First-principles data

According to hybrid DFT (HSE06), interstitial Ar in CuAu-ordered GaAlAs2 (P-4m2) (an ordered alloy, with the pure elements as reservoirs) (remark: a lower state may be missing; not checked against measurements) has a formation energy with Fermi level in mid gap of 4.75 eV, a most stable charge with Fermi level in mid gap of 0.00 e and a formation energy with Fermi level at valence band top (charge 0) of 4.75 eV. At the ωB97M-V//r2SCAN+rVV10 level, AlMe2(OiPr) adsorbed on Si(100)-(2×1), with one H on each dimer atom (molecularly adsorbed at 0.85 per nm²) (remark: not checked against measurements; counts from the monomer, though the vapour can be largely dimers; at best metastable, as a reacted form is lower in r2SCAN+rVV10) shows an adsorption energy (negative if bound) of -0.65 eV.